DFT results

Q: What does r2SCAN give for Ge3Si5 (Cmm2, No. 35)?
A: The a-axis lattice constant is 7.802 Å, the b lattice parameter is 7.807 Å, the length of lattice vector c is 5.517 Å, the D_calc is 3.541 g cm⁻³, the mean NN distance is 2.377 Å and the d_min(Si–first shell) is 2.365 Å.

Q: What does PBE+U give for Cr2CaBa2O7 (Cmcm, No. 63)?
A: The a-axis lattice constant is 20.77 Å, the b lattice parameter is 5.579 Å and the length of lattice vector c is 5.583 Å.

Task: estimate the PBEsol result for Co5RhW2 (Amm2, No. 38) (+2% isotropic strain within the (100) plane).
Answer: a-axis lattice constant 4.042 Å, b lattice parameter 5.263 Å, length of lattice vector c 9.006 Å, D_calc 13.27 g cm⁻³, mean NN distance 2.502 Å and d_min(W–first shell) 2.501 Å

Q: What does PBEsol give for Hf2ZrSr3O9 (P4/mmm, No. 123) (-3% isotropic strain within the (001) plane)?
A: The a-axis lattice constant is 3.990 Å, the length of lattice vector c is 12.51 Å, the D_calc is 7.127 g cm⁻³, the mean NN distance is 2.177 Å, the d_min(O–first shell) is 1.995 Å and the longest O bond length in the first coordination shell is 2.099 Å.

Experiment gives unstrained Sb2WO6 (tungstibite, P21212) a density of 6.9 g/cm³ (single crystal).
Q: What does LDA give for Sb2WO6 (Aea2, No. 41) (-2% isotropic strain within the (001) plane)?
A: The a-axis lattice constant is 5.184 Å, the b lattice parameter is 16.24 Å, the length of lattice vector c is 5.439 Å, the D_calc is 7.593 g cm⁻³, the mean NN distance is 1.922 Å and the d_min(W–first shell) is 1.794 Å.

In experiments on unstrained FeF2 (rutile, P42/mnm), a = 4.697, c = 3.309 Å and the density is 4.28 g/cm³.
Task: estimate the PBE result for rutile FeF2 (+1% strain applied along the [001] axis).
Answer: a-axis lattice constant 4.706 Å, length of lattice vector c 3.382 Å, D_calc 4.160 g cm⁻³, mean NN distance 1.993 Å, d_min(Fe–first shell) 1.993 Å and longest Fe bond length in the first coordination shell 2.154 Å

Q: What does PBEsol give for ScGa3O6 (Cm) (+1.6% biaxial strain in the (001) plane)?
A: The a-axis lattice constant is 11.31 Å, the b lattice parameter is 3.098 Å, the length of lattice vector c is 6.399 Å, the D_calc is 5.410 g cm⁻³, the mean NN distance is 1.917 Å and the d_min(Sc–first shell) is 1.990 Å.

Q: What does PBEsol give for Hf4CP4 (I4/mmm, No. 139) (-2.4% isotropic strain within the (001) plane)?
A: The a-axis lattice constant is 4.445 Å, the length of lattice vector c is 20.84 Å, the D_calc is 6.855 g cm⁻³, the mean NN distance is 2.407 Å, the d_min(Hf–first shell) is 2.223 Å and the longest Hf bond length in the first coordination shell is 2.521 Å.

Task: estimate the PBE result for Ga3AlP4 (R3m) (+1.2% biaxial strain in the (0001) plane).
Answer: a-axis lattice constant 3.940 Å, length of lattice vector c 75.86 Å, D_calc 3.518 g cm⁻³, mean NN distance 2.385 Å, d_min(Ga–first shell) 2.384 Å and longest Ga bond length in the first coordination shell 2.405 Å

Q: What does PBE+U give for MnCrZnO4 (C2/c, No. 15)?
A: The a-axis lattice constant is 8.296 Å, the b lattice parameter is 8.446 Å, the length of lattice vector c is 6.022 Å and the conventional-cell β is 133.0 degrees.

Q: What does PBE give for Ga3Al3NP5 (Cm) (+2% uniaxial strain along [010])?
A: The a-axis lattice constant is 13.96 Å, the b lattice parameter is 3.863 Å, the length of lattice vector c is 8.957 Å, the D_calc is 3.286 g cm⁻³, the mean NN distance is 2.239 Å and the d_min(Ga–first shell) is 2.032 Å.

In the lab, unstrained Ti2N (P42/mnm) shows a density of 4.913 g/cm³ (X-ray density). In the lab, unstrained Ti2N (α, tetragonal, I41/amd) shows a = 4.14, c = 8.805 Å.
Task: estimate the PBEsol result for δ′-Ti2N (I41/amd) (+1.5% biaxial strain in the (001) plane).
Answer: a-axis lattice constant 4.168 Å, length of lattice vector c 8.695 Å, D_calc 4.827 g cm⁻³, mean NN distance 2.019 Å, d_min(N–first shell) 2.019 Å and longest N bond length in the first coordination shell 2.090 Å

Q: What does rev-vdW-DF2 give for PtSnSe4 (P2/c, No. 13)?
A: The a-axis lattice constant is 5.784 Å, the b lattice parameter is 7.641 Å, the length of lattice vector c is 6.554 Å, the D_calc is 7.255 g cm⁻³, the mean NN distance is 2.570 Å and the conventional-cell β is 95.75 degrees.

Q: What does PBEsol give for GaInN2 (P3m1, No. 156)?
A: The a-axis lattice constant is 3.354 Å, the length of lattice vector c is 16.50 Å, the D_calc is 6.589 g cm⁻³ and the mean NN distance is 2.005 Å.

In experiments on unstrained AlTaO4 (alumotantite, Pbcn), the density is 7.47 g/cm³.
Q: What does PBE give for AlTaO4 (Cmc21) (-1.5% uniaxial strain along [001])?
A: The a-axis lattice constant is 3.644 Å, the b lattice parameter is 16.16 Å, the length of lattice vector c is 4.950 Å, the D_calc is 6.199 g cm⁻³, the mean NN distance is 1.848 Å and the d_min(O–first shell) is 1.806 Å.

Experiment gives FeBiO3 (rhombohedral R3c) a density of 8.33 g/cm³ (powder, X-ray density, XRD Rietveld).
Task: estimate the PBEsol result for cubic perovskite FeBiO3.
Answer: a-axis lattice constant 3.802 Å, D_calc 9.453 g cm⁻³ and mean NN distance 2.058 Å

Q: What does r2SCAN give for Ti2TaVSi4 (Pmmm) (-1.5% uniaxial strain along [010])?
A: The a-axis lattice constant is 3.520 Å, the b lattice parameter is 4.327 Å, the length of lattice vector c is 7.485 Å, the D_calc is 6.408 g cm⁻³, the mean NN distance is 2.549 Å and the d_min(Ta–first shell) is 2.613 Å.

Q: What does PBEsol give for Mo2Nb (P-3m1, No. 164)?
A: The a-axis lattice constant is 3.030 Å, the length of lattice vector c is 6.187 Å, the D_calc is 9.614 g cm⁻³ and the mean NN distance is 2.673 Å.

In the lab, Cu3Se2 (umangite, P-421m) shows a density of 6.604 g/cm³ (X-ray density).
Q: What does PBEsol give for Cu3Se2 (P4mm, No. 99)?
A: The a-axis lattice constant is 3.780 Å, the length of lattice vector c is 5.671 Å, the D_calc is 7.143 g cm⁻³ and the mean NN distance is 2.428 Å.

Task: estimate the r2SCAN result for Si2GeP4 (P21/m, No. 11) (+4.5% strain applied along the [001] axis).
Answer: a-axis lattice constant 9.668 Å, b lattice parameter 3.668 Å, length of lattice vector c 10.27 Å, D_calc 2.678 g cm⁻³, mean NN distance 2.259 Å and d_min(Ge–first shell) 2.330 Å

Measurements on unstrained In2CdSe4 (P-42m) find a density of 5.54 g/cm³ (direct experimental density, not x-ray).
Task: estimate the PBEsol result for In2CdSe4 (I-42m, No. 121) (+1.2% isotropic strain within the (001) plane).
Answer: a-axis lattice constant 5.841 Å, length of lattice vector c 11.61 Å, D_calc 5.518 g cm⁻³, mean NN distance 2.620 Å, d_min(In–first shell) 2.615 Å and longest In bond length in the first coordination shell 2.615 Å

Q: What does PBE give for Sn6Co2Fe4Y (Immm, No. 71)?
A: The a-axis lattice constant is 5.380 Å, the b lattice parameter is 8.824 Å and the length of lattice vector c is 9.452 Å.

Q: What does PBE+D3(BJ) give for Mo3WS8 (Imm2, No. 44)?
A: The a-axis lattice constant is 3.150 Å, the b lattice parameter is 24.16 Å, the length of lattice vector c is 5.456 Å, the D_calc is 5.824 g cm⁻³, the mean NN distance is 2.400 Å and the d_min(W–first shell) is 2.399 Å.

Task: estimate the PBEsol result for Pb2SbTaO6 (Amm2, No. 38).
Answer: a-axis lattice constant 8.132 Å, b lattice parameter 6.181 Å, length of lattice vector c 6.118 Å, D_calc 8.780 g cm⁻³ and mean NN distance 2.064 Å

Q: What does LDA give for HgCdTe2 (P4/mmm, No. 123) (+0.75% strain applied along the [001] axis)?
A: The a-axis lattice constant is 4.203 Å, the length of lattice vector c is 5.995 Å, the D_calc is 8.909 g cm⁻³, the mean NN distance is 2.972 Å, the d_min(Cd–first shell) is 2.972 Å and the longest Cd bond length in the first coordination shell is 2.998 Å.

Task: estimate the PBE result for In3AlSc2Y2N8 (P2, No. 3) (+1.5% strain applied along the [001] axis).
Answer: a-axis lattice constant 5.673 Å, b lattice parameter 6.607 Å, length of lattice vector c 5.767 Å, D_calc 6.115 g cm⁻³, mean NN distance 2.231 Å and d_min(Sc–first shell) 2.201 Å

Task: estimate the PBEsol result for NbTaMgO6 (P-421m, No. 113).
Answer: a-axis lattice constant 4.727 Å, length of lattice vector c 9.165 Å, D_calc 6.392 g cm⁻³, mean NN distance 1.987 Å, d_min(Mg–first shell) 2.076 Å and longest Mg bond length in the first coordination shell 2.107 Å

Q: What does PBEsol give for Tl2Cs2BrCl5 (I4mm, No. 107)?
A: The a-axis lattice constant is 7.815 Å, the length of lattice vector c is 11.31 Å, the D_calc is 4.478 g cm⁻³, the mean NN distance is 2.873 Å, the d_min(Tl–first shell) is 2.608 Å and the longest Tl bond length in the first coordination shell is 3.078 Å.

Task: estimate the PBE result for Fe7Cr6Hf13 (R-3m, No. 166).
Answer: a-axis lattice constant 5.022 Å and length of lattice vector c 57.66 Å

Task: estimate the PBE result for BiNb (I41md, No. 109) (-1.6% isotropic strain within the (001) plane).
Answer: a-axis lattice constant 3.793 Å, length of lattice vector c 12.84 Å, D_calc 10.86 g cm⁻³, mean NN distance 2.877 Å, d_min(Nb–first shell) 2.877 Å and longest Nb bond length in the first coordination shell 2.881 Å

Q: What does PBE give for AsTaO4 (Cmmm, No. 65) (optimized from a Cmmm geometry)?
A: The a-axis lattice constant is 6.798 Å, the b lattice parameter is 7.001 Å, the length of lattice vector c is 3.134 Å, the D_calc is 7.121 g cm⁻³, the mean NN distance is 2.020 Å and the shortest Ta–X distance (X any atom) is 1.979 Å.

Q: What does PBE give for Co4Fe9Mn3 (Pmmm, No. 47) (+0.75% strain applied along the [001] axis)?
A: The a-axis lattice constant is 5.651 Å, the b lattice parameter is 5.654 Å, the length of lattice vector c is 5.722 Å, the D_calc is 8.204 g cm⁻³, the mean NN distance is 2.455 Å and the d_min(Co–first shell) is 2.457 Å.